Computed values

We ran PBE+D3(BJ) on HfTiBr5Cl3 (P1) (biaxial ε∥ = -1.5%, (001) plane) (remark: doubtful) and found that its effective mass of electrons is 3.81 m₀.
When W2MoO9 (P-3m1) is calculated with DFT-PBE (remark: doubtful: the gap is so narrow that the bands may be inverted), the effective mass of electrons is 0.21 m₀.
We ran DFT-PBEsol on beta-Ge3N4 (P63/m) (+1% biaxial strain in the (0001) plane) and found that its effective mass of electrons is 0.24 m₀.
We ran GLLB-SC on In3Ga3S2Se4 (Cm) and found that its effective mass of electrons is 0.17 m₀.
We ran DFT (LDA) on lithium tetraiodoaluminate (I4_1md) and found that its effective mass of electrons is 0.39 m₀.
When Li4AgF5 (C2/m) ((001) in-plane biaxial strain of +1.5%, no out-of-plane cell relaxation) is calculated with DFT-PBEsol, the effective mass of electrons is 1.02 m₀.
We ran DFT-PBEsol on PbHgZn3S5 (R3m) and found that its effective mass of electrons is 0.61 m₀.
We ran DFT-PBEsol on Ga4Cl7 (R-3m) (P = 6 GPa) and found that its effective mass of electrons is 0.46 m₀.